First-principles data

Q: What does DFT (PBEsol) give for InLu$_{2}$Se (R$\bar{3}$m)?
A: The lowest optical phonon at the zone centre (negative if imaginary) is 81.46 cm⁻¹.

Q: What does HSE06 hybrid DFT give for HgCu$_{2}$SiSe$_{3}$S (Cm)?
A: The mean electron mass is 0.14 m_e.

Task: estimate the PET-OMat-S (machine-learned potential) result for CrSrF$_{6}$ (P312).
Answer: shear modulus (Hill average) 13.87 GPa, Young's modulus (Hill average) 36.29 GPa, elastic constant C11 39.15 GPa, elastic constant C12 19.95 GPa, elastic constant C13 28.28 GPa and elastic constant C33 70.53 GPa

Task: estimate the DFT (PBEsol) result for c-Hf$_{3}$N$_{4}$ ([110] axis strained uniaxially by +1.5%) (remark: without LO-TO splitting).
Answer: top optical phonon 676 cm-1

Task: estimate the DFT (PBEsol) result for KRbMg2Bi2 (P4mm).
Answer: elastic constant C33 29.08 GPa, elastic constant C44 9.34 GPa, Poisson's ratio (Hill average) 0.242, longitudinal speed of sound in a polycrystal 2.803 km/s, transverse speed of sound in a polycrystal 1.635 km/s and elastic Debye temperature 166.5 K

Task: estimate the MS1 result for Ti7InN2 (Fm-3m).
Answer: volume 14.6 Å³/atom

Q: What does r2SCAN meta-GGA give for ZnSiN$_{2}$ (R3m) (at 9 GPa)?
A: The theoretical band gap is 1.36 eV.

Q: What does DFT (PBEsol) give for NbZrP$_{2}$ (R3m)?
A: The bulk modulus is 167 GPa.

Task: estimate the DD-PBE0+SOC result for AgY$_{3}$O$_{6}$ (P2/m).
Answer: theoretical band gap 2.69 eV

Q: What does r2SCAN meta-GGA give for ordered CdSe$_{0.6}$Te$_{0.4}$ (Immm) (remark: without LO-TO splitting)?
A: The top optical phonon is 155 cm-1.

Q: What does MACE-MPA-0 (machine-learned potential) give for ScAg$_{3}$Cl$_{6}$ (R$\bar{3}$)?
A: The elastic constant C44 is 6.68 GPa, the highest zone-centre vibration of the computed cell is 268.7 cm⁻¹, the Poisson's ratio (Hill average) is 0.390, the longitudinal speed of sound in a polycrystal is 3.438 km/s, the transverse speed of sound in a polycrystal is 1.462 km/s and the elastic Debye temperature is 168.7 K.

Task: estimate the DFT (PBEsol) result for ZnPdLaGe$_{2}$ (I$\bar{4}$m2) (-2% equibiaxial strain in (110)) (remark: without LO-TO splitting).
Answer: top optical phonon 254 cm-1

Task: estimate the HSE06 hybrid DFT result for TlCs$_{4}$I$_{3}$Cl$_{2}$ (P1) (remark: doubtful: it includes the strain energy of another functional's geometry).
Answer: energy of mixing from Cs4TlCl5 and Cs4TlI5 in the I4 structure 12.15 meV/atom

Q: What does PET-OMat-S (machine-learned potential) give for BeCu2BrCl3 (Cm) (-2.4% biaxial strain in the (010) plane, other dimensions held) (remark: without LO-TO splitting)?
A: The top optical phonon is 543 cm-1.

Task: estimate the PBEsol+DMFT result for InNi$_{6}$Sb (P$\bar{6}$m2).
Answer: largest lasting moment of a d shell in the paramagnet 0.105 μB, largest instantaneous moment of a d shell 0.987 μB and mass enhancement of the quasiparticles 1.567

Task: estimate the r2SCAN+D3(BJ) result for Ga2TeS (P-3m1) (+2.25% shear strain between [1-100] and [0001]).
Answer: mean distance to the nearest neighbour 2.461 Å, shortest distance from S to its first shell of neighbours 2.408 Å and longest distance from S to its first shell of neighbours 2.408 Å

Q: What does HSE06 hybrid DFT give for In$_{7}$N$_{3}$Sb$_{4}$ (R3)?
A: The density of states within about 0.4 eV of the Fermi level is 0.199 states/eV per atom.

Q: What does r2SCAN+D3(BJ)-ATM give for anti-K2NiF4-type Bi$_{2}$Ca$_{4}$O?
A: The lowest optical phonon at the zone centre (negative if imaginary) is 62.73 cm⁻¹, the mean electronic relative permittivity is 8.690 and the long-wavelength refractive index (mean over directions) is 2.948.

Q: What does DFT (PBEsol) give for Be2Hg2ZnS5 (I-4m2) (-2.4% uniaxial strain along [110]) (remark: doubtful)?
A: The mean electronic relative permittivity is 7.450 and the long-wavelength refractive index (mean over directions) is 2.729.

Q: What does DFT (PBEsol) give for MgTl2Se4 (P-42m) (remark: doubtful: two programs disagree under PBEsol)?
A: The lattice thermal conductivity along the c axis at 300 K is 1.708 W/(m K).

Task: estimate the DFT (PBEsol) result for ordered Cd$_{0.5}$Zn$_{0.5}$Rh (Fm$\bar{3}$m).
Answer: lowest optical phonon at the zone centre (negative if imaginary) 149.2 cm⁻¹

Q: What does MN12-SX give for SiO$_{2}$ (I$\bar{4}$)?
A: The theoretical band gap is 7.18 eV.
Experimentally, SiO2 (α-quartz, P3121) has a band gap of 8.9 eV.

Q: What does SevenNet-0 (machine-learned potential) give for GaPO$_{4}$ (I$\bar{4}$)?
A: The energy of formation is -2.17 eV/atom.
Experimentally, GaPO4 (trigonal, P3121) has a formation enthalpy of -1413 kJ/mol, or -2.441 eV/atom.

Task: estimate the LDA+SOC result for Sn2Ge7Si (Cm) (remark: doubtful: it includes the strain energy of another functional's geometry).
Answer: energy of formation 0.04 eV/atom